crystal  space group  method  remark  result
Ba$_{2}$AsTaO$_{6}$  #225  SevenNet-0+D3(BJ) (machine-learned potential)  -  Hill-averaged shear modulus G$_{H}$ 62.22 GPa; Hill-averaged Young's modulus 165.1 GPa; ν (Hill average) 0.326; polycrystalline longitudinal sound velocity 5.787 km/s; v$_{t}$ (polycrystal) 2.938 km/s; θ$_{D}$ from the mean sound velocity 402.7 K
NiTaSi  #216  MACE-MPA-0 (machine-learned potential)  -  Hill-averaged shear modulus G$_{H}$ 81.82 GPa; Hill-averaged Young's modulus 219.8 GPa; elastic modulus C$_{11}$ 340.6 GPa; elastic modulus C$_{12}$ 179.5 GPa; elastic modulus C$_{44}$ 82.71 GPa; ν (Hill average) 0.343
AuTa$_{8}$  #139  EAM (force field)  -  Hill-averaged shear modulus G$_{H}$ 60.97 GPa; Hill-averaged Young's modulus 164.1 GPa; elastic modulus C$_{11}$ 236.1 GPa; elastic modulus C$_{12}$ 150.1 GPa; elastic modulus C$_{13}$ 146.9 GPa; elastic modulus C$_{33}$ 233.6 GPa
Hg2Zn4S5Se  R3m  Stillinger-Weber (force field)  -  Hill-averaged shear modulus G$_{H}$ 28.21 GPa; Hill-averaged Young's modulus 76.05 GPa; elastic modulus C$_{11}$ 125.3 GPa; elastic modulus C$_{12}$ 63.73 GPa; elastic modulus C$_{13}$ 61.07 GPa; elastic modulus C$_{33}$ 128.1 GPa
Zn$_{2}$AgHf  #216  PET-OMat-S (machine-learned potential)  -  Hill-averaged shear modulus G$_{H}$ 24.67 GPa; Hill-averaged Young's modulus 68.67 GPa; elastic modulus C$_{11}$ 119.7 GPa; elastic modulus C$_{12}$ 98.68 GPa; elastic modulus C$_{44}$ 43.19 GPa; ν (Hill average) 0.392
Mg4NbVAs6  Cm  GGA-PBEsol  doubtful: it relaxed to a cell whose proportions differ from the given one's by over 8%  Hill-averaged shear modulus G$_{H}$ 11.72 GPa; Hill-averaged Young's modulus 32.78 GPa; ν (Hill average) 0.399; polycrystalline longitudinal sound velocity 4.051 km/s; v$_{t}$ (polycrystal) 1.663 km/s; θ$_{D}$ from the mean sound velocity 198.3 K
SiSSe  I212121  GGA-PBEsol  -  Hill-averaged shear modulus G$_{H}$ 17.32 GPa; Hill-averaged Young's modulus 42.09 GPa; ν (Hill average) 0.215; polycrystalline longitudinal sound velocity 3.825 km/s; v$_{t}$ (polycrystal) 2.304 km/s
Nb$_{2}$TiCN$_{2}$  #8  SevenNet-l3i5 (machine-learned potential)  -  Hill-averaged shear modulus G$_{H}$ 119.8 GPa; Hill-averaged Young's modulus 311.8 GPa; ν (Hill average) 0.301; polycrystalline longitudinal sound velocity 7.854 km/s; v$_{t}$ (polycrystal) 4.191 km/s; θ$_{D}$ from the mean sound velocity 624.8 K
CuAg3Ge2Se2Te4  P1  PET-OMat-S (machine-learned potential)  -  Hill-averaged shear modulus G$_{H}$ 12.53 GPa; Hill-averaged Young's modulus 34.26 GPa; highest Γ-point phonon frequency of the simulation cell 220.8 cm^-1; ΔE$_{mix}$ vs. Cmc21 Ag$_{2}$GeSeTe$_{2}$ and Cmc21 Cu$_{2}$GeSeTe$_{2}$ 3.205 meV/atom; ν (Hill average) 0.367; polycrystalline longitudinal sound velocity 3.234 km/s
Ta4Au  Fmmm  EAM (force field)  doubtful: it relaxed to a cell whose proportions differ from the given one's by over 8%  Hill-averaged shear modulus G$_{H}$ 50.57 GPa; Hill-averaged Young's modulus 137.9 GPa; ν (Hill average) 0.363; polycrystalline longitudinal sound velocity 3.744 km/s; v$_{t}$ (polycrystal) 1.734 km/s; θ$_{D}$ from the mean sound velocity 221.2 K
GaAlMn$_{2}$LaB  #99  r²SCAN  doubtful  Hill-averaged shear modulus G$_{H}$ 69.33 GPa; Hill-averaged Young's modulus 166.4 GPa; elastic modulus C$_{11}$ 206.4 GPa; elastic modulus C$_{12}$ 17.99 GPa; elastic modulus C$_{13}$ 50.06 GPa; elastic modulus C$_{33}$ 184.2 GPa
Zn$_{3}$MgSeTe$_{2}$S  #6  GGA-PBEsol  -  Hill-averaged shear modulus G$_{H}$ 21.59 GPa; Hill-averaged Young's modulus 56.88 GPa; ν (Hill average) 0.317; polycrystalline longitudinal sound velocity 4.093 km/s; v$_{t}$ (polycrystal) 2.117 km/s
AlLa$_{2}$SrC  #123  MACE-MPA-0 (machine-learned potential)  -  Hill-averaged shear modulus G$_{H}$ 30.07 GPa; Hill-averaged Young's modulus 75.16 GPa; elastic modulus C$_{11}$ 90.88 GPa; elastic modulus C$_{12}$ 38.11 GPa; elastic modulus C$_{13}$ 25.94 GPa; elastic modulus C$_{33}$ 89.63 GPa
HfTaCSb  P63mc  PET-OMat-S (machine-learned potential)  -  Hill-averaged shear modulus G$_{H}$ 76.61 GPa; Hill-averaged Young's modulus 198.6 GPa; elastic modulus C$_{11}$ 238.6 GPa; elastic modulus C$_{12}$ 90.88 GPa; elastic modulus C$_{13}$ 143.7 GPa; elastic modulus C$_{33}$ 237.0 GPa
AlIrF6  R-3  vdW-DF-C09  -  Hill-averaged shear modulus G$_{H}$ 46.61 GPa; Hill-averaged Young's modulus 116.2 GPa; highest Γ-point phonon frequency of the simulation cell 635.5 cm^-1; ΔE$_{mix}$ vs. R-3c IrF$_{3}$ and R-3c AlF$_{3}$ 59.62 meV/atom; ν (Hill average) 0.247; polycrystalline longitudinal sound velocity 4.660 km/s
CuAu$_{7}$  #69  EAM (force field)  -  Hill-averaged shear modulus G$_{H}$ 31.73 GPa; Hill-averaged Young's modulus 89.45 GPa; ν (Hill average) 0.410; polycrystalline longitudinal sound velocity 3.369 km/s; v$_{t}$ (polycrystal) 1.317 km/s; θ$_{D}$ from the mean sound velocity 175.1 K
Rb2SnCd2Te4  C2/m  PET-OMAD-S (machine-learned potential)  -  Hill-averaged shear modulus G$_{H}$ 11.25 GPa; Hill-averaged Young's modulus 28.43 GPa; ν (Hill average) 0.263; polycrystalline longitudinal sound velocity 2.551 km/s; v$_{t}$ (polycrystal) 1.446 km/s; θ$_{D}$ from the mean sound velocity 146.2 K
calcium peroxide  #71  GGA-PBEsol  -  Hill-averaged shear modulus G$_{H}$ 43.33 GPa; Hill-averaged Young's modulus 113.9 GPa; ν (Hill average) 0.314; polycrystalline longitudinal sound velocity 7.097 km/s; v$_{t}$ (polycrystal) 3.694 km/s
Na$_{3}$KH$_{2}$O$_{2}$Cl$_{2}$  #6  GGA-PBEsol  -  Hill-averaged shear modulus G$_{H}$ 8.32 GPa; Hill-averaged Young's modulus 22.29 GPa; highest Γ-point phonon frequency of the simulation cell 3637 cm^-1; ΔE$_{mix}$ vs. P21/m K$_{2}$HOCl and P21/m Na$_{2}$HOCl 16.37 meV/atom; ν (Hill average) 0.340; polycrystalline longitudinal sound velocity 3.987 km/s
ZnHgBeTe$_{3}$  #44  MACE-MPA-0 (machine-learned potential)  -  Hill-averaged shear modulus G$_{H}$ 20.33 GPa; Hill-averaged Young's modulus 53.39 GPa; ν (Hill average) 0.313; polycrystalline longitudinal sound velocity 3.476 km/s; v$_{t}$ (polycrystal) 1.813 km/s; θ$_{D}$ from the mean sound velocity 195.6 K
Sr2MnI6  P-31m  rVV10  -  Hill-averaged shear modulus G$_{H}$ 6.85 GPa; Hill-averaged Young's modulus 17.92 GPa; elastic modulus C$_{11}$ 31.84 GPa; elastic modulus C$_{12}$ 10.52 GPa; elastic modulus C$_{13}$ 9.18 GPa; elastic modulus C$_{33}$ 21.76 GPa
Ga$_{2}$Au$_{2}$MgSr  #164  SevenNet-0 (machine-learned potential)  -  Hill-averaged shear modulus G$_{H}$ 12.71 GPa; Hill-averaged Young's modulus 35.32 GPa; elastic modulus C$_{11}$ 96.45 GPa; elastic modulus C$_{12}$ 66.89 GPa; elastic modulus C$_{13}$ 34.50 GPa; elastic modulus C$_{33}$ 55.35 GPa
GaCuAg  #187  SevenNet-0 (machine-learned potential)  -  Hill-averaged shear modulus G$_{H}$ 12.43 GPa; Hill-averaged Young's modulus 35.66 GPa; elastic modulus C$_{11}$ 131.6 GPa; elastic modulus C$_{12}$ 100.4 GPa; elastic modulus C$_{13}$ 73.76 GPa; elastic modulus C$_{33}$ 91.93 GPa
ZnPbTe$_{2}$  #156  DFT-LDA  -  Hill-averaged shear modulus G$_{H}$ 12.51 GPa; Hill-averaged Young's modulus 32.54 GPa; elastic modulus C$_{11}$ 65.19 GPa; elastic modulus C$_{12}$ 27.63 GPa; elastic modulus C$_{13}$ 14.05 GPa; elastic modulus C$_{33}$ 29.22 GPa
Al$_{3}$GaIn$_{3}$As$_{7}$  #160  GGA-PBEsol  -  Hill-averaged shear modulus G$_{H}$ 33.20 GPa; Hill-averaged Young's modulus 84.84 GPa; elastic modulus C$_{11}$ 113.2 GPa; elastic modulus C$_{12}$ 40.67 GPa; elastic modulus C$_{13}$ 34.90 GPa
AlCoNi  #63  PET-OMat-S (machine-learned potential)  -  Hill-averaged shear modulus G$_{H}$ 60.01 GPa; Hill-averaged Young's modulus 160.7 GPa; ν (Hill average) 0.339; polycrystalline longitudinal sound velocity 5.985 km/s; v$_{t}$ (polycrystal) 2.954 km/s; θ$_{D}$ from the mean sound velocity 435.6 K
Si$_{2}$S$_{3}$O  #5  GGA-PBEsol  -  Hill-averaged shear modulus G$_{H}$ 23.74 GPa; Hill-averaged Young's modulus 56.00 GPa; highest Γ-point phonon frequency of the simulation cell 936.5 cm^-1; ΔE$_{mix}$ vs. I-42d SiS$_{2}$ and I-42d SiO$_{2}$ 66.46 meV/atom; ν (Hill average) 0.180; polycrystalline longitudinal sound velocity 5.126 km/s
In6AlAs6Bi  R3m  GGA-PBEsol  -  Hill-averaged shear modulus G$_{H}$ 25.05 GPa; Hill-averaged Young's modulus 64.96 GPa; elastic modulus C$_{11}$ 92.07 GPa; elastic modulus C$_{12}$ 35.74 GPa; elastic modulus C$_{13}$ 30.90 GPa; elastic modulus C$_{33}$ 100.2 GPa
BeRbK$_{3}$Sb$_{2}$  #160  GGA-PBEsol  -  Hill-averaged shear modulus G$_{H}$ 6.01 GPa; Hill-averaged Young's modulus 15.74 GPa; elastic modulus C$_{11}$ 24.37 GPa; elastic modulus C$_{12}$ 8.88 GPa; elastic modulus C$_{13}$ 5.46 GPa
Cu$_{2}$ZnAu$_{3}$Ni$_{6}$  #12  PET-OMat-S (machine-learned potential)  -  Hill-averaged shear modulus G$_{H}$ 55.19 GPa; Hill-averaged Young's modulus 149.2 GPa; highest Γ-point phonon frequency of the simulation cell 238.4 cm^-1; ΔE$_{mix}$ vs. P4/mmm Ni$_{2}$AuZn and P4/mmm Ni$_{2}$AuCu 4.213 meV/atom; ν (Hill average) 0.351; polycrystalline longitudinal sound velocity 4.453 km/s
FeLuSr$_{2}$O$_{6}$  #225  HSEsol  not the ground state  Hill-averaged shear modulus G$_{H}$ 89.10 GPa; Hill-averaged Young's modulus 227.5 GPa; elastic modulus C$_{11}$ 338.6 GPa; elastic modulus C$_{12}$ 85.40 GPa; elastic modulus C$_{44}$ 70.21 GPa; maximum local spin moment 2.674 Bohr magnetons
Sn$_{3}$SbO$_{4}$F$_{3}$  #146  SevenNet-l3i5 (machine-learned potential)  -  Hill-averaged shear modulus G$_{H}$ 9.53 GPa; Hill-averaged Young's modulus 22.49 GPa; elastic modulus C$_{11}$ 16.07 GPa; elastic modulus C$_{12}$ 1.27 GPa; elastic modulus C$_{13}$ 3.94 GPa; elastic modulus C$_{33}$ 84.54 GPa